Computed values

Within rev-vdW-DF2, acetone adsorbed on bare Ru(0001) (molecular adsorption, coverage 0.99 nm⁻²) is found to have a shortest interfacial C-Ru bond, adsorbate C to substrate Ru of 2.14 Å.
Within rev-vdW-DF2, CH3CHO on Ru/Si-terminated RuSi(110) (CsCl prototype) is found to have a nearest-neighbour C_ads–Ru_surf distance of 2.23 Å, a nearest-neighbour O_ads–Si_surf distance of 1.69 Å, a d(C–H) in the adsorbate of 1.10 Å, a d(C–C) in the adsorbate of 1.51 Å and a d(C–O) in the adsorbate of 1.44 Å.